First-principles data

[transition-state theory on r2SCAN-D4//PBE0-D3(BJ)] gas-phase reaction Rh(Me-amd)(CO)2 + NH3 → Rh(NH2)(CO)2 + HMe-amd, Me-amd: N,N'-dimethylacetamidinato (remark: not checked against measurements; the saddle lies below the separated products; the reactants first form a complex; the barrier from the reactants' complex may be much higher): log10 of the rate per molecule in s⁻¹ at a co-reactant partial pressure of 100 Pa and 300 °C = -2.4, log10 of the rate per molecule in s⁻¹ at a co-reactant partial pressure of 100 Pa and 400 °C = -0.7